DFT results

Q: What does r²SCAN give for Ba2Al2O5 in C2/m?
A: The mean distance from the Al site to its 5 nearest neighbours is 1.865 Å.

Q: What does HSE06 give for BiAlO3 in Cm?
A: The mean distance from the Al site to its 5 nearest neighbours is 1.865 Å.